Computed values

According to r2SCAN, Se2 Sr1 (space group P63/mmc, No. 194) has a hole mass in the heaviest direction of 2.99 mₑ, a holes' distance to the next band at their edge of 0.00 eV, a holes' least distance to the next band, among the states near their edge of 0.00 eV and a distance from the holes' edge to the other spin's of 0.00 eV.

At the r2SCAN level, F2 Sr2 Te1 (space group I4/mmm, No. 139) (remark: or more) shows a hole mass in the heaviest direction of 50 mₑ.

According to r2SCAN+rVV10, palladium disulfide (PdS2) (space group R-3m, No. 166) has a hole mass in the heaviest direction of 1.67 mₑ, a holes' distance to the next band at their edge of 0.50 eV, a holes' least distance to the next band, among the states near their edge of 0.40 eV and a distance from the holes' edge to the other spin's of 0.00 eV.

At the r2SCAN level, Ac2 O7 Sn2 (space group Fd-3m, No. 227) shows a hole mass in the heaviest direction of 2.18 mₑ, a holes' distance to the next band at their edge of 0.00 eV, a holes' least distance to the next band, among the states near their edge of 0.00 eV and a distance from the holes' edge to the other spin's of 0.00 eV.

At the r2SCAN level, MgZn4InAlO8 (space group Pm) (remark: or more) shows a hole mass in the heaviest direction of 50 mₑ.

According to a calculation of effective masses (r2SCAN on HSE06's structure, without spin-orbit coupling), Ag5Ta3F20 (space group Cmm2) (remark: or more) has a hole mass in the heaviest direction of 50 mₑ.

At the r2SCAN level, Mg4SiN4 (space group Cmcm) shows a hole mass in the heaviest direction of 7.20 mₑ, a holes' distance to the next band at their edge of 0.17 eV, a holes' least distance to the next band, among the states near their edge of 0.12 eV and a distance from the holes' edge to the other spin's of 0.00 eV.

According to r2SCAN, Ba1 O13 Si3 Y4 (space group P63, No. 173) (remark: or more) has a hole mass in the heaviest direction of 50 mₑ.

At the r2SCAN level, H4 K1 O5 Sb1 (space group P-1, No. 2) (remark: or more) shows a hole mass in the heaviest direction of 50 mₑ.

At the r2SCAN level, Ni2 O6 Si1 (space group P-31m, No. 162) shows a hole mass in the heaviest direction of 2.53 mₑ, a holes' distance to the next band at their edge of 0.56 eV, a holes' least distance to the next band, among the states near their edge of 0.17 eV and a distance from the holes' edge to the other spin's of 0.00 eV.

According to r2SCAN, Ge1 Mo1 N4 (space group R3m, No. 160) has a hole mass in the heaviest direction of 0.78 mₑ, a holes' distance to the next band at their edge of 1.55 eV, a holes' least distance to the next band, among the states near their edge of 1.37 eV and a distance from the holes' edge to the other spin's of 0.00 eV.

According to a calculation of effective masses (r2SCAN on HSE06's structure, without spin-orbit coupling), F5 Ga3 O8 Se2 (space group C2/c, No. 15) (remark: or more) has a hole mass in the heaviest direction of 50 mₑ.

At the r2SCAN+rVV10 level, orthorhombic antimony triselenide (space group Pnma, No. 62) shows a hole mass in the heaviest direction of 2.93 mₑ, a holes' distance to the next band at their edge of 0.23 eV, a holes' least distance to the next band, among the states near their edge of 0.00 eV and a distance from the holes' edge to the other spin's of 0.00 eV.

At the a calculation of effective masses (r2SCAN on HSE06's structure, without spin-orbit coupling) level, Ga1 Li1 O3 Zn1 (space group Cmc21, No. 36) (remark: or more) shows a hole mass in the heaviest direction of 50 mₑ.

At the r2SCAN level, Rb4TeO5 (space group P-1) (remark: or more) shows a hole mass in the heaviest direction of 50 mₑ.

According to r2SCAN+rVV10, KAu (space group Fm-3m) has a hole mass in the heaviest direction of 1.98 mₑ, a holes' distance to the next band at their edge of 1.05 eV, a holes' least distance to the next band, among the states near their edge of 0.96 eV and a distance from the holes' edge to the other spin's of 0.00 eV.

At the r2SCAN+rVV10 level, As2 Ca1 Ga2 Si2 (space group R-3m, No. 166) shows a hole mass in the heaviest direction of 0.39 mₑ, a holes' distance to the next band at their edge of 1.13 eV, a holes' least distance to the next band, among the states near their edge of 1.03 eV and a distance from the holes' edge to the other spin's of 0.00 eV.

According to r2SCAN+rVV10, S2 Sb2 Se1 (space group Pnma, No. 62) has a hole mass in the heaviest direction of 1.47 mₑ, a holes' distance to the next band at their edge of 0.22 eV, a holes' least distance to the next band, among the states near their edge of 0.00 eV and a distance from the holes' edge to the other spin's of 0.00 eV.

According to r2SCAN+rVV10, CdZnInOF5 (space group P21/c) (remark: or more) has a hole mass in the heaviest direction of 50 mₑ.

According to r2SCAN, Ga1 Ge1 I3 Zn2 (space group Pmm2, No. 25) (remark: or more) has a hole mass in the heaviest direction of 50 mₑ.